{"formula": "tetragonal ordered Ga₀.₂Al₀.₈P", "sg": "I-4m2", "case": "keeping the GaAl₄As₅ lattice", "xc": "HSE06 hybrid DFT", "remark": "doubtful: the result may have an error that comes from the set-up or the analysis", "Young's modulus (Hill average) [GPa]": 115.7, "elastic constant C13 [GPa]": 38.30, "elastic constant C33 [GPa]": 119.7}
{"formula": "trigonal ordered Ta₀.₅Nb₀.₅Co₂", "sg": "P-3m1", "xc": "r2SCAN meta-GGA", "remark": "doubtful: the cells may be in different spin or electronic states, so their differences needn't come from the stated change", "Young's modulus (Hill average) [GPa]": 140.8}
{"formula": "trigonal AlAs₂In₃N₂", "sg": "P3m1", "xc": "r2SCAN meta-GGA", "remark": "doubtful: the cell is unstable against strain in DFT", "Young's modulus (Hill average) [GPa]": 36.12, "Poisson's ratio (Hill average)": 0.428, "Vickers hardness (empirical estimate) [GPa]": 1.910}